Computed values

Compound  Space group  Theory  avg. 1NN shell distance (Ag site) [Å]
monoclinic C2H3AgClN  P21/m  r2SCAN+D3(BJ)  2.023